Calculated properties

the reaction Ir(cyclo[CCHCHCHCH])(C2H4)2* → Ir(C2H4)2* + cyclo[CCHCHCHCH]* on Al/Ir-terminated IrAl(110) was studied in rev-vdW-DF2, where its Ir-C separation at the saddle point for the dissociating bond equals 2.44 angstrom, its ν$_{imag}$ of the transition state (magnitude, slab frozen) equals 134 1/cm, its net Bader charge of the adsorbate at the transition state equals -1.09 e and its zero-point vibrational energy correction to the forward reaction barrier equals 0.00 eV.

Within rev-vdW-DF2, the reaction Ir(CH2CHCCH2)(Cp)* → Ir(Cp)* + CH2CHCCH2* on Ir(211) is found to have an Ir-C separation at the saddle point for the dissociating bond of 3.04 angstrom, a ν$_{imag}$ of the transition state (magnitude, slab frozen) of 81 1/cm, a net Bader charge of the adsorbate at the transition state of -0.26 e and a zero-point vibrational energy correction to the forward reaction barrier of -0.05 eV.